| Compound | Space group | Case | Theory | D(E) averaged from about 0.4 eV below to about 0.4 eV above E_F [states/eV per atom] |
|---|---|---|---|---|
| titanium aluminide | Pmmm, no. 47 | zinc substituting for titanium (next to 5 Al and 7 Ti), 16.7% Zn doping | LAK | 0.698 |